DFT results

* bare (0001)-oriented ruthenium surface, C atom (bonded to 2 O and C) of intact adsorbed acetic acid, adsorbed at a surface density of 0.99 × 10¹⁴ per cm²: r²SCAN ΔSCF on r²SCAN+rVV10 geometries (remark: not checked against measurements) C 1s CLS (reference: C bonded to 2 O and C in AcOH gas, adsorbate-free surface WF added) -2.59 eV, initial-state term of ΔE_B(C 1s) relative to C bonded to 2 O and C in gaseous AcOH (adsorbate-free work function φ added to the surface E_B) 1.62 eV, final-state contribution to the C 1s core-level shift relative to C bonded to 2 O and C in gas-phase AcOH after adding the work function of the adsorbate-free surface -4.21 eV
* (2×1)-reconstructed Si(100) surface with each dimer atom capped by one F, C atom (in C2H6Al; bonded to 3 H and Al; one of 2 alike) of reacted AlMe3 (split into C2H6AlF (with F from the slab, on F) and CH3 (on Si)), adsorbed at a surface density of 0.85 × 10¹⁴ per cm²: PBEsol ΔSCF on r²SCAN+rVV10 geometries (remark: not checked against measurements; other products may be lower) C 1s core-level shift with respect to C bound to 3 H and Al in gaseous TMA -0.57 eV
* clean m-ZrO2(-111), C atom (bonded to 3 H and Si; one of 2 alike) of intact adsorbed SiMe2(NMe2)2, adsorbed at a surface density of 0.75 × 10¹⁴ per cm²: PBEsol ΔSCF on r²SCAN+rVV10 geometries (remark: not checked against measurements) ΔE_b(C 1s) vs. C bound to 3 H and one Si in gaseous (CH3)2Si[N(CH3)2]2 -0.03 eV
* amorphous Al2O3 surface with F at an areal density of 7.2 atoms/nm², C atom (bonded to H, N and C; one of 2 alike) of intact adsorbed pyridine, adsorbed at a surface density of 0.90 × 10¹⁴ per cm²: r²SCAN ΔSCF on r²SCAN+rVV10 geometries (remark: not checked against measurements; one small patch, and a learned potential made the glass; the surface is metastable, as it has a lower form) core-level C 1s binding-energy shift (relative to C bonded to H, N and C in gaseous pyridine) 1.35 eV, initial-state part of the C 1s shift (relative to C bonded to H, N and C in gaseous pyridine) 2.22 eV, final-state (screening) part of the C 1s shift (relative to C bonded to H, N and C in gaseous pyridine) -0.87 eV
* a-InGaZnO4 with OH coverage of 6.9 nm⁻², C atom (in CO; bonded to O, and to O and In of the surface) of reacted CO (turned into CHO2 (with OH from the slab, on In and Zn)), adsorbed at a surface density of 0.86 × 10¹⁴ per cm²: PBEsol ΔSCF on r²SCAN+rVV10 geometries (remark: not checked against measurements; one small patch, and a learned potential made the glass; the surface is metastable, as it has a lower form; other products may be lower; less sure, as electrons probably drifted into a level that the hole pulls down) ΔE_B(C 1s) relative to O-bonded C in CO gas -3.60 eV
* clean TiN(100) surface, C atom (in C5H5; bonded to H and 2 C; one of 3 alike) of the adsorbed product of the step RuCp2 → Ru(C5H5)* + C5H5*, adsorbed at a surface density of 0.86 × 10¹⁴ per cm²: RPBE ΔSCF on r²SCAN+rVV10 geometries (remark: not checked against measurements; the product may have lower forms) work-function-corrected C 1s BE shift (adsorbate-free surface Φ added) relative to C bonded to H, 2 C and Ru in gas-phase Ru(C5H5)2 -2.96 eV
* bare TiSi2 (001) substrate (C54 phase), C atom (bonded to 2 H, C and Ga; one of 2 alike) of intact adsorbed GaEt3, adsorbed at a surface density of 0.64 × 10¹⁴ per cm²: PBEsol ΔSCF on r²SCAN+rVV10 geometries (remark: not checked against measurements; the thin slab distorts; the surface is metastable, as it has a lower form; at best metastable, as a reacted form is lower) core-level C 1s binding-energy shift (relative to C bonded to 2 H, C and Ga in gaseous GaEt3, after adding the adsorbate-free surface's work function) -1.86 eV
* (2×2)-O_fcc/Ir(111) at θ_O = 0.25, C atom (bonded to H, 2 C and Mg, and to Ir of the surface) of intact adsorbed MgCp2, adsorbed at a surface density of 0.98 × 10¹⁴ per cm²: RPBE ΔSCF on r²SCAN+rVV10 geometries (remark: not checked against measurements; partly dissociated, with a bond stretched by over 18%) core-level C 1s binding-energy shift (relative to C bonded to H, 2 C and Mg in gaseous MgCp2, after adding the adsorbate-free surface's work function) -0.41 eV
* clean RuAl(110) surface, C atom (bonded to 2 H and 2 C) of intact adsorbed EtCOOH, adsorbed at a surface density of 1.00 × 10¹⁴ per cm²: PBEsol ΔSCF on r²SCAN+rVV10 geometries (remark: not checked against measurements) core-level C 1s binding-energy shift (relative to C bonded to 2 H and 2 C in gaseous EtCOOH, after adding the adsorbate-free surface's work function) -1.53 eV
* bare Mo(110), C atom (bonded to 2 C and S, and to Mo of the surface) of intact adsorbed PhSH, coverage 0.89 per nm²: RPBE ΔSCF on r²SCAN+rVV10 geometries (remark: not checked against measurements; at best metastable, as a reacted form is lower) core-level C 1s binding-energy shift (relative to C bonded to 2 C and S in gaseous PhSH, after adding the adsorbate-free surface's work function) -1.84 eV
* bare CoSi2(111) slab whose topmost trilayer is Si–Co–Si, C atom (bonded to 3 H and C; one of 2 alike) of intact adsorbed SiH3(NEt2), adsorbed at a surface density of 0.91 × 10¹⁴ per cm²: RPBE ΔSCF on r²SCAN+rVV10 geometries (remark: not checked against measurements; at best metastable, as a reacted form is lower) core-level C 1s binding-energy shift (relative to C bonded to 3 H and C in gaseous SiH3(NEt2), after adding the adsorbate-free surface's work function) -0.51 eV
* bare (111)-oriented rhodium surface, C atom (bonded to O and 2 C, and to Rh of the surface; C-O 1.36 Å, C-C 1.47 to 1.51 Å, C-surface Rh 2.16 Å) of intact adsorbed acetylacetone (enol), adsorbed at a surface density of 1.01 × 10¹⁴ per cm²: PBEsol ΔSCF on r²SCAN+rVV10 geometries (remark: not checked against measurements) core-level C 1s binding-energy shift (relative to C bonded to O and 2 C in gaseous Hacac, 1.25, 1.43 and 1.50 Å from its heavy neighbours, after adding the adsorbate-free surface's work function) -2.24 eV
* (101) surface of α-cristobalite SiO2 with a single-silanol density of 4.9 nm⁻², C atom (in C10H25HfN2O; bonded to 3 H and C; one of 5 alike) of the adsorbed product of the step O-Hf(NEtMe)3* + tBuOH → O-Hf(NEtMe)2(OtBu)* + HNEtMe (earlier: Hf(NEtMe)4 binds at O-H and loses NEtMe as HNEtMe), adsorbed at a surface density of 0.61 × 10¹⁴ per cm²: HSE06 ΔSCF on r²SCAN+rVV10 geometries (remark: not checked against measurements; the product may have lower forms) core-level C 1s binding-energy shift (relative to C bonded to 3 H and C in gaseous tBuOH) -0.45 eV
* hydroxylated (-111) surface of monoclinic HfO2 with 2.3 terminal and 2.3 bridging OH groups per nm², C atom (in C4H10O3P; bonded to 2 H, C and P) of reacted BuPO3H2 (split into C4H10O3P (on Hf) and H (on O)), adsorbed at a surface density of 0.76 × 10¹⁴ per cm²: HSE06 ΔSCF on r²SCAN+rVV10 geometries (remark: not checked against measurements; other products may be lower) core-level C 1s binding-energy shift (relative to C bonded to 2 H, C and P in gaseous BuPO3H2) -0.58 eV
* bare AlN(10-10), C atom (in C5H7O2; bonded to 3 H and C; C-C 1.53 Å) of reacted acetylacetone (enol) (split into C5H7O2 (on Al and N) and H (on N)), coverage 1.08 per nm²: r²SCAN ΔSCF on r²SCAN+rVV10 geometries (remark: not checked against measurements; other products may be lower) ΔBE(C 1s) vs. C bonded to 3 H and C in Hacac(g) (heavy neighbor at 1.50 Å) -2.20 eV, initial-state part of the C 1s shift (relative to C bonded to 3 H and C in gaseous Hacac, 1.50 Å from its heavy neighbour) -0.74 eV, final-state (screening) part of the C 1s shift (relative to C bonded to 3 H and C in gaseous Hacac, 1.50 Å from its heavy neighbour) -1.46 eV
* bare (100)-oriented copper surface, C atom (in C2H6N; bonded to 3 H and N; one of 2 alike) of the adsorbed product of the step SiMe3(NMe2) → SiMe3* + NMe2*, adsorbed at a surface density of 0.99 × 10¹⁴ per cm²: r²SCAN ΔSCF on r²SCAN+rVV10 geometries (remark: not checked against measurements; the product may have lower forms) C 1s core-level shift vs. C bound to 3 H and N in gas-phase DMATMS after adding the work function of the adsorbate-free surface -1.57 eV, ΔBE_initial(C 1s) vs. C bonded to 3 H and N in Me3SiNMe2(g), with Φ of the adsorbate-free surface added 0.88 eV, core-hole screening contribution to the C 1s BE shift with respect to C bonded to 3 H and one N in the free Me3SiNMe2 molecule, with the pre-adsorption work function added -2.45 eV
* clean β-Si3N4(0001) surface, C atom (in C3H9Si; bonded to 3 H and Si; C-Si 1.87 Å) of the adsorbed product of the step SiMe3(NMe2) → SiMe3* + NMe2*, adsorbed at a surface density of 0.67 × 10¹⁴ per cm²: PBEsol ΔSCF on r²SCAN+rVV10 geometries (remark: not checked against measurements; the surface is metastable, as it has a lower form; the product may have lower forms) C 1s binding energy shift vs. C bound to 3 H and Si in gas-phase DMATMS 0.05 eV
* SiO2 on 4H-SiC(0001) and (000-1) (model 3), C atom (bonded to 3 Si at 1.88 Å; 0.0 Å from the defect's centre; 0.4 Å into the amorphous SiO2 from the interface at the Si face (0001) of 4H-SiC) at a C dangling bond (backed by three Si, a C adatom on the hollow site) (charge -1; 0.4 Å into the amorphous SiO2 from the interface at the Si face (0001) of 4H-SiC) in a stack: PBEsol ΔSCF on HSE06 geometries (remark: atoms' shifts narrowly missed their lab check; one small model of the interface; includes this model's interface dipole) C 1s CLS vs. the mean BE inside defect-free 4H-SiC -1.80 eV, C 1s initial-state shift with respect to the average binding energy in the interior of the 4H-SiC without the defect -1.20 eV, core-hole relaxation contribution to the C 1s chemical shift vs. the defect-free 4H-SiC interior average -0.60 eV
* clean NiSi(010) surface (indexed in Pnma with b as the shortest axis), C atom (in C4H10AlO; bonded to 3 H and Al) of reacted AlMe2(OiPr) (split into C4H10AlO (on Ni and Si) and CH3 (on Si)), adsorbed at a surface density of 0.44 × 10¹⁴ per cm²: r²SCAN ΔSCF on r²SCAN+rVV10 geometries (remark: not checked against measurements; the thin slab distorts; the surface is metastable, as it has a lower form; other products may be lower) C 1s binding energy shift relative to C bonded to 3 H and Al in gas-phase dimethylaluminum isopropoxide, after adding the work function of the adsorbate-free surface -1.59 eV, initial-state part of the C 1s shift (relative to C bonded to 3 H and Al in gaseous AlMe2(OiPr), after adding the adsorbate-free surface's work function) 0.55 eV, final-state (screening) part of the C 1s shift (relative to C bonded to 3 H and Al in gaseous AlMe2(OiPr), after adding the adsorbate-free surface's work function) -2.14 eV
* clean GaN(10-10) surface, C atom (in C2H5O; bonded to 2 H, O and C) of reacted EtOH (split into C2H5O (on Ga) and H (on N)), adsorbed at a surface density of 1.01 × 10¹⁴ per cm²: PBEsol ΔSCF on r²SCAN+rVV10 geometries (remark: not checked against measurements; other products may be lower) core-level C 1s binding-energy shift (relative to C bonded to 2 H, O and C in gaseous EtOH) -1.80 eV
* bare hexagonal La2O3(0001), C atom (in C3H9Si; bonded to 3 H and Si, and to La of the surface) of the adsorbed product of the step SiMe3(NMe2) → SiMe3* + NMe2*, coverage 0.83 per nm²: PBEsol ΔSCF on r²SCAN+rVV10 geometries (remark: not checked against measurements; the product may have lower forms; a little less sure, as it converged slowly) C 1s binding energy shift vs. C bound to 3 H and Si in gas-phase DMATMS -0.89 eV
* 4H-SiC, sulfur at the silicon position, 4H polytype, charge +2, on the Si site with 4 C at 1.88 to 1.89 Å, atom: C with 1 S at 1.80 Å and 3 Si at 1.95 to 1.96 Å, 1.8 Å from the defect: PBEsol ΔSCF on r²SCAN geometries (remark: such values missed their lab check) C 1s core-level shift relative to the same site in the perfect crystal 2.20 eV, C 1s core-level shift with respect to the site-averaged pristine bulk value 2.17 eV
* bare (110)-oriented tungsten surface, C atom (bonded to 2 O, and to 2 W of the surface) of intact adsorbed CO2, adsorbed at a surface density of 0.88 × 10¹⁴ per cm²: RPBE ΔSCF on r²SCAN+rVV10 geometries (remark: not checked against measurements; at best metastable, as a reacted form is lower) C 1s binding energy shift relative to C bonded to 2 O in gas-phase CO2, with the work function of the adsorbate-free surface added -6.73 eV